DFT results

Calculations on Ta11Nb (Cmmm, no. 65) with DFT (r2SCAN) yield a R(450 nm) of 42 %, a R(550 nm) of 35 %, a R(633 nm) of 54 % and a R(650 nm) of 61 %. With DFT (r2SCAN), we obtain for Ta3MoCr8 (P3m1) a R(450 nm) of 64 %, a R(550 nm) of 61 %, a R(633 nm) of 60 % and a R(650 nm) of 60 %.